Simulation summary

Compound & Theory & Remark & Result \\
\hline
amorphous LaSrO$_{x}$ (La:Sr = 72:28) & r2SCAN with HSE06's shift & a learned potential made the glass & calculated E$_{Tauc}$ 4.67 eV; n(633 nm) 2.005 \\
amorphous hafnium titanium oxide (Hf$_{0.59}$Ti$_{0.41}$O$_{2}$) & r2SCAN with HSE06's shift & a learned potential made the glass & calculated E$_{Tauc}$ 4.18 eV; n(633 nm) 2.213 \\
Ni–Zr–Si glass (83 at.% Ni, 8 at.% Zr and 9 at.% Si) & r2SCAN meta-GGA & a learned potential made the glass & density (d) 8.445 g/cm³; CN_avg 12.1; average distance between bonded atoms 2.522 angstrom; ΔE$_{form}$ -0.173 eV/atom \\
amorphous Zn57Ge26Al17 oxide & r2SCAN meta-GGA & a learned potential made the glass & static relative permittivity ε$_{r}$ 10.5 \\
amorphous Sn64Zn31In5 oxide & r2SCAN with HSE06's shift & a learned potential made the glass & n(633 nm) 2.072 \\
amorphous Ge25As14Se55Te6 & r2SCAN with HSE06's shift & a learned potential made the glass; this method failed a lab check: Tauc gap, between like materials & calculated E$_{Tauc}$ 1.35 eV \\
glassy (Ta$_2$O$_5$)$_{0.367}$(Al$_2$O$_3$)$_{0.3}$(HfO$_2$)$_{0.217}$(SiO$_2$)$_{0.117}$ & r2SCAN+rVV10 & a learned potential made the glass & density (d) 6.115 g/cm³; E-modulus 101 GPa; ⟨CN_cation⟩ 5.05; average distance between bonded atoms 1.907 angstrom; ΔE$_{form}$ -3.14 eV/atom \\
Fe–Ni–Al–B glass (53 at.% Fe, 24 at.% Ni, 5 at.% Al and 18 at.% B) & r2SCAN meta-GGA & a learned potential made the glass & density (d) 7.389 g/cm³; CN_avg 12.2; average distance between bonded atoms 2.463 angstrom; ΔE$_{form}$ -0.0349 eV/atom \\
amorphous titanium silicon barium oxide (Si/(Ti+Si+Ba) = 0.1, Ba/(Ti+Si+Ba) = 0.06) & r2SCAN with HSE06's shift & a learned potential made the glass & calculated E$_{Tauc}$ 4.09 eV; n(633 nm) 2.253 \\
amorphous Si$_{0.877}$N$_{0.123}$:H (27 at.% H, mass density 2.388 g cm⁻³) & r2SCAN with HSE06's shift & a learned potential made the glass; this method failed a lab check: refractive index & n(633 nm) 3.829 \\
amorphous silicon aluminum oxide (Al/(Si+Al) = 0.24) & r2SCAN meta-GGA & a learned potential made the glass & static relative permittivity ε$_{r}$ 4.27 \\
amorphous AlBaHfO$_{x}$ (Al:Ba:Hf = 75:15:10) & r2SCAN meta-GGA & a learned potential made the glass & static relative permittivity ε$_{r}$ 10.4 \\
amorphous Si$_{4}$N (mass density 2.248 g cm⁻³) & r2SCAN meta-GGA & a learned potential made the glass & static relative permittivity ε$_{r}$ 13.4 \\
amorphous LaSiHfO$_{x}$ (La:Si:Hf = 47:32:21) & r2SCAN+rVV10 & a learned potential made the glass & density (d) 5.853 g/cm³; E-modulus 92.8 GPa; ⟨CN_cation⟩ 6.00; average distance between bonded atoms 2.243 angstrom; ΔE$_{form}$ -3.56 eV/atom \\
amorphous Si-Ca-B-O-N (cation ratio Si:Ca:B = 68:26:6, N/(N+O) = 0.45) & r2SCAN meta-GGA & a learned potential made the glass & static relative permittivity ε$_{r}$ 8.28 \\
amorphous Sn55In31Ga14 oxide & r2SCAN with HSE06's shift & a learned potential made the glass & n(633 nm) 2.070 \\
amorphous Sr-Al-Hf-O-N (cation ratio Sr:Al:Hf = 42:32:26, N/(N+O) = 0.23) & r2SCAN with HSE06's shift & a learned potential made the glass & calculated E$_{Tauc}$ 3.82 eV; n(633 nm) 1.936 \\
amorphous TaBiO$_{x}$ (Ta:Bi = 57:43) & r2SCAN+rVV10 & a learned potential made the glass & density (d) 8.286 g/cm³; E-modulus 69.7 GPa; ⟨CN_cation⟩ 5.78; average distance between bonded atoms 2.132 angstrom; ΔE$_{form}$ -2.46 eV/atom \\
amorphous Zr64Si20Hf16 oxynitride with 15% N & r2SCAN with HSE06's shift & a learned potential made the glass & calculated E$_{Tauc}$ 4.11 eV; n(633 nm) 2.164 \\
amorphous AlSnZnO$_{x}$ (Al:Sn:Zn = 40:35:25) & r2SCAN+rVV10 & a learned potential made the glass & density (d) 5.233 g/cm³; E-modulus 136 GPa; ⟨CN_cation⟩ 5.05; average distance between bonded atoms 1.958 angstrom; ΔE$_{form}$ -2.29 eV/atom \\
amorphous LaTaO$_{x}$ (La:Ta = 51:49) & r2SCAN with HSE06's shift & a learned potential made the glass & calculated E$_{Tauc}$ 5.13 eV; n(633 nm) 2.061 \\
amorphous AlYHfO$_{x}$ (Al:Y:Hf = 42:33:25) & r2SCAN+rVV10 & a learned potential made the glass & density (d) 5.726 g/cm³; E-modulus 129 GPa; ⟨CN_cation⟩ 5.70; average distance between bonded atoms 2.086 angstrom; ΔE$_{form}$ -3.58 eV/atom \\
amorphous Hf-Si-O-N (cation ratio Hf:Si = 64:36, N/(N+O) = 0.3) & r2SCAN meta-GGA & a learned potential made the glass & static relative permittivity ε$_{r}$ 14.9 \\
amorphous Ge–Sb–Te (48 at.% Ge, 20 at.% Sb and 32 at.% Te) & r2SCAN with HSE06's shift & a learned potential made the glass; this method failed a lab check: Tauc gap, between like materials & calculated E$_{Tauc}$ 0.322 eV \\